Calculated properties

Q: What does rev-vdW-DF2 give for an ordered monolayer of the phosphonic acid C8H19O3P (R-PO(OH)2 → RPO3H* + ½ H2, R = octyl) on adsorbate-free Cu(111) surface (3.64 molecules/nm², 1 per cell) (remark: this kind of calculation missed its lab check; such tilts were far too large)?
A: The tilt of the tails from the surface normal is 53 degrees.

Task: estimate the rev-vdW-DF2 result for an ordered monolayer of the thiol C12H26S (R-SH → RS* + ½ H2, R = dodecyl) on adsorbate-free W(110) surface (4.72 molecules/nm², 1 per cell) (remark: this kind of calculation missed its lab check; such tilts were far too large).
Answer: tilt of the tails from the surface normal 34 degrees